DFT results

Within vdW-DF-cx, Cs on the Ba site (Cs_Ba) in tetragonal Fe₂BaPAs (#107) (on 1 of 5 sublattice sites) is found to have a DOS within ~0.4 eV of EF of 0.786 states/eV per atom.
orthorhombic VTiSi₄ (#22) was studied in DFT-PBEsol, where its DOS within ~0.4 eV of EF equals 0.358 states/eV per atom.